crystal	space group	system	method	remark	result	experiment
CuSiZr	Pnma	-	HSE	doubtful: it includes the strain energy of another functional's geometry	energy of formation -0.72 eV per atom	-
GeO5Sr3	I4/mcm	In substitutional on Ge (InGe), 1/4 substitution	GGA-PBEsol	-	computed widest gap near the Fermi level 2.761 eV; computed gap between filled and empty levels 0.000 eV	-
ScTaFe4	F-43m	neutral Ta-on-Sc antisite, 24-atom cell, from the pure elements	optB86b-vdW	doubtful: it includes the strain energy of another functional's geometry	defect formation energy 0.34 eV	-
Ag2GePbS4	Ama2	neutral Ag-on-Ge antisite defect (AgGe), 32-atom cell, μ_i = μ_i(pure element)	GGA-PBEsol	-	defect formation energy 2.90 eV	-
ordered PbSe0.25Te0.75	C2/m	neutral Te vacancy (VTe) (site 1 of 3), 48-atom cell, μ_i = μ_i(pure element)	r²SCAN+rVV10	doubtful: it includes the strain energy of another functional's geometry	defect formation energy 2.60 eV	-
NaC4N3 (NaTCM)	P-1	B substitutional on C (BC) (site 2 of 4), with 6.25% boron	r²SCAN+D4	-	computed widest gap near the Fermi level 3.392 eV; computed gap between filled and empty levels 0.439 eV	-
BaO (baria)	P63/mmc	(10-10)-oriented surface, 3.9 Å thick layer	HSE	-	computed smallest direct gap 2.853 eV	bulk BaO (NaCl type, Fm-3m): smallest direct gap 3.98 eV (single crystal, 2 K, direct gap at X point)
PtZnZr	P-62m	-	r²SCAN+D3(BJ)-ATM	-	volume 17.2 Å³ per atom	-